DFT results

Ni5PbAs in P4/mmm, No. 123 by r²SCAN -> DOS within ~0.4 eV of EF 0.541 states/eV per atom
Hf2AgCu in P4mm, No. 99 by GGA-PBEsol -> DOS within ~0.4 eV of EF 0.510 states/eV per atom
Pd5Ag in P4/mmm, No. 123, neutral oxygen in an interstitial position (O(i)), periodic cell with 54 atoms by HSE -> DOS within ~0.4 eV of EF 0.929 states/eV per atom
YNiGa in Pnma, No. 62, neutral gallium monovacancy (V(Ga)), periodic cell with 24 atoms by GGA-PBEsol -> DOS within ~0.4 eV of EF 0.705 states/eV per atom
LaYZnAl in F-43m, No. 216, neutral lanthanum monovacancy (V(La)), periodic cell with 32 atoms by HSE -> DOS within ~0.4 eV of EF 0.592 states/eV per atom
SrPdGa4 in Cmcm, No. 63 by r2SCAN+SOC -> DOS within ~0.4 eV of EF 0.331 states/eV per atom
TaNb4Cu4Si4 in I4/m, No. 87 by DFT-LDA -> DOS within ~0.4 eV of EF 0.329 states/eV per atom
YZnGa2 in P4/mmm, neutral Y vacancy, 32-atom cell by DFT-LDA -> DOS within ~0.4 eV of EF 0.402 states/eV per atom
SnGe11 in R3, Sb substituting for Sn, 1 in 4 by GGA-PBEsol -> DOS within ~0.4 eV of EF 0.169 states/eV per atom
SrRh6SbAs3 in P-6m2, neutral Rh vacancy (11-fold site), 33-atom cell by GGA-PBEsol -> DOS within ~0.4 eV of EF 0.488 states/eV per atom
Ti3InN2 in P63/mmc, No. 194, neutral titanium interstitial (Ti(i)), periodic cell with 48 atoms by HSE -> DOS within ~0.4 eV of EF 0.396 states/eV per atom
ordered Zr0.5Ti0.5MoSi2 in Pmm2, No. 25 by BEEF-vdW -> DOS within ~0.4 eV of EF 0.679 states/eV per atom